[DFT-LDA] InSc2N3 (Immm), (010) surface, 4.5 Å film (remark: doubtful: it includes the strain energy of another functional's geometry): surface energy = 1.26 J m-2
[GGA-PBEsol] VFeSi2(100) surface (P21), slab thickness = 9.1 Å (remark: doubtful): surface energy = 2.62 J m-2